| formula | space group | case | theory | result |
|---|---|---|---|---|
| Hf2Zr3O10 | I4/mmm | +3% biaxial strain in the (001) plane | MACE-MPA-0 (machine-learned potential) | total energy per atom referenced to zero strain 35.48 meV/atom; mean in-plane stress (negative in compression) 16.18 GPa |
| monoclinic CsK4 | C2/m, monoclinic | - | LDA | average nearest-neighbor distance at the 14-coordinate K site 4.787 Å |